Calculated properties

Compound; Symmetry; Case; Method; Calculated band gap [eV]
IrRh5; C2/m, monoclinic; (100)-oriented surface, 13.3 Å film; DFT (PBE); 0.0